GaSiTe (R-3m) by r2SCAN+D4 → energy of formation -0.3 eV/atom
InLa₂Ni₂ (P4/mbm) by DFT-r2SCAN → volume 23 Å³/atom
TlBiTe2 (R-3m) by DFT-r2SCAN → density 7.78 g/cm³, energy above competing phases -41 meV/atom, cohesive energy 2.58 eV/atom; vs measured: density 8.15 g/cm³ (X-ray density)
Ge₄La₃Pd₄ (Immm) by DFT-r2SCAN → energy of formation -1.0 eV/atom
Ni₅Sc (F4̄3m) by r2SCAN, with the LDA for the positron → positron lifetime in the perfect crystal 109 ps
Al4SnO7 (C2/c), (100) surface by r2SCAN+rVV10 → semilocal ionisation energy 6.24 eV, semilocal electron affinity 2.98 eV
LaYO2(O2) (Cm) by DFT-r2SCAN → net moment 0.0 μB/atom
ThPt2Ge2 (P4/nmm) by DFT-r2SCAN → density 13.38 g/cm³, energy above competing phases -59 meV/atom, cohesive energy 6.00 eV/atom, states at Fermi level 0.34 per eV per atom